Computed values

According to PBEsol, Ga at the Σ19 (116)[1-10] symmetric tilt grain boundary in bcc Mo (one solute atom per 0.61 nm²) (remark: the same calculation in r2SCAN missed its lab check) has a min E_seg vs. substitutional solute in bulk Mo (E_seg < 0: segregation favored) of -0.98 eV.